{"compound": "the reaction cyclo[C(CHCH2)CHCHCHCHCH]* → cyclo[C(CHCH)CHCHCHCHCH]* + H* on Mo(110)", "method": "harmonic transition-state theory on r2SCAN+rVV10//rev-vdW-DF2", "remark": "the same calculation in rev-vdW-DF2 missed its lab check on barriers", "log₁₀ of the forward rate constant k_f (s⁻¹) at 200 °C": 7.3, "log₁₀ of the forward rate constant k_f (s⁻¹) at 300 °C": 8.4, "log₁₀ of the forward rate constant k_f (s⁻¹) at 400 °C": 9.1, "log10 of the reverse reaction rate per site in s⁻¹ at unit coverages and 300 °C": 4.2, "log10 of the fraction of gas-phase collisions with the surface that lead to reaction at 300 °C": 0.0}
{"compound": "Ru(PF3)* dissociation into Ru* and PF3* on P-precovered Ru(0001) (5.9 P/nm²)", "system": "in-plane cell area 1.02 nm²", "method": "harmonic transition-state theory on RPBE//rev-vdW-DF2", "remark": "the surface itself rearranges; the barrier may be too low, as DFT didn't follow the whole path", "log₁₀ of the forward rate constant k_f (s⁻¹) at 200 °C": -0.7, "log₁₀ of the forward rate constant k_f (s⁻¹) at 300 °C": 1.8, "log₁₀ of the forward rate constant k_f (s⁻¹) at 400 °C": 3.6}
{"compound": "dissociation of Al(CH3CH(CH2)CH3)Cl* into AlCl* and CH3CH(CH2)CH3* on Al/Sc-terminated Al3Sc(111)", "method": "harmonic transition-state theory on rev-vdW-DF2", "remark": "this method missed its lab check on barriers", "log₁₀ of the forward rate constant k_f (s⁻¹) at 200 °C": 0.6, "log₁₀ of the forward rate constant k_f (s⁻¹) at 300 °C": 2.8, "log₁₀ of the forward rate constant k_f (s⁻¹) at 400 °C": 4.3, "log10 of the reverse reaction rate per site in s⁻¹ at unit coverages and 300 °C": 6.1}
{"compound": "CH3N(CH)CH2CN(CH3)CH3(a) → CH3N(C)CH2CN(CH3)CH3(a) + H(a) on the Ni(111) facet", "method": "harmonic transition-state theory on RPBE//rev-vdW-DF2", "log₁₀ of the forward rate constant k_f (s⁻¹) at 200 °C": 12.3, "log₁₀ of the forward rate constant k_f (s⁻¹) at 300 °C": 12.6, "log₁₀ of the forward rate constant k_f (s⁻¹) at 400 °C": 12.8, "log10 of the reverse reaction rate per site in s⁻¹ at unit coverages and 300 °C": 6.4}
{"compound": "the reaction Al(acac)(CH3)2* → Al(acac)(CH3)* + CH3* on Rh(211)", "system": "acac: acetylacetonate", "method": "harmonic transition-state theory on RPBE//rev-vdW-DF2", "remark": "an earlier saddle may be higher; the reactant is unbound in this method, so this means little", "log₁₀ of the forward rate constant k_f (s⁻¹) at 200 °C": 12.4, "log₁₀ of the forward rate constant k_f (s⁻¹) at 300 °C": 12.4, "log₁₀ of the forward rate constant k_f (s⁻¹) at 400 °C": 12.4}
{"compound": "CCH2CHC(a) → CCHCHC(a) + H(a) on the Ir(211) facet", "method": "harmonic transition-state theory on r2SCAN+rVV10//rev-vdW-DF2", "remark": "the same calculation in rev-vdW-DF2 missed its lab check on barriers", "log₁₀ of the forward rate constant k_f (s⁻¹) at 200 °C": 4.4, "log₁₀ of the forward rate constant k_f (s⁻¹) at 300 °C": 5.9, "log₁₀ of the forward rate constant k_f (s⁻¹) at 400 °C": 7.0, "log10 of the reverse reaction rate per site in s⁻¹ at unit coverages and 300 °C": 1.8}
{"compound": "the reaction SiH3SiHSiH3* → SiH3SiH* + SiH3* on Si-terminated C49-TiSi2(021) (axes a < c < b)", "method": "harmonic transition-state theory on optB88-vdW//rev-vdW-DF2", "remark": "the same calculation in rev-vdW-DF2 missed its lab check on barriers; the saddle has no imaginary mode on a rigid slab", "log₁₀ of the forward rate constant k_f (s⁻¹) at 200 °C": 7.7, "log₁₀ of the forward rate constant k_f (s⁻¹) at 300 °C": 8.6, "log₁₀ of the forward rate constant k_f (s⁻¹) at 400 °C": 9.2, "log10 of the reverse reaction rate per site in s⁻¹ at unit coverages and 300 °C": 5.2}
{"compound": "reaction iPr-dad* → CH3CH(CH3)NCHCNCH(CH3)CH3* + H* on Si-terminated NiSi2(111)", "system": "iPr-dad: 1,4-diisopropyl-1,4-diazabutadiene", "method": "harmonic transition-state theory on optB88-vdW//rev-vdW-DF2", "remark": "the same calculation in rev-vdW-DF2 missed its lab check on barriers", "log₁₀ of the forward rate constant k_f (s⁻¹) at 200 °C": 0.8, "log₁₀ of the forward rate constant k_f (s⁻¹) at 300 °C": 2.9, "log₁₀ of the forward rate constant k_f (s⁻¹) at 400 °C": 4.4, "log10 of the reverse reaction rate per site in s⁻¹ at unit coverages and 300 °C": 7.0, "log10 of the fraction of gas-phase collisions with the surface that lead to reaction at 300 °C": 0.0}
{"compound": "Ti(C2H5)Cl3* → Ti(C2H4)Cl3* + H* step on the Al-terminated γ-TiAl(110) slab", "method": "harmonic transition-state theory on r2SCAN+rVV10//rev-vdW-DF2", "remark": "the same calculation in rev-vdW-DF2 missed its lab check on barriers; the slab's lower magnetic state isn't used; further bonds break past the saddle", "log₁₀ of the forward rate constant k_f (s⁻¹) at 200 °C": 4.3, "log₁₀ of the forward rate constant k_f (s⁻¹) at 300 °C": 5.8, "log₁₀ of the forward rate constant k_f (s⁻¹) at 400 °C": 6.9, "log10 of the reverse reaction rate per site in s⁻¹ at unit coverages and 300 °C": 6.0}
{"compound": "surface reaction CH3CH2CH2_ads → CH3CH2CH_ads + H_ads on TiN(100), N/Ti termination", "method": "harmonic transition-state theory on rev-vdW-DF2", "remark": "this method missed its lab check on barriers", "log₁₀ of the forward rate constant k_f (s⁻¹) at 200 °C": -6.8, "log₁₀ of the forward rate constant k_f (s⁻¹) at 300 °C": -3.5, "log₁₀ of the forward rate constant k_f (s⁻¹) at 400 °C": -1.2, "log10 of the reverse reaction rate per site in s⁻¹ at unit coverages and 300 °C": 7.7}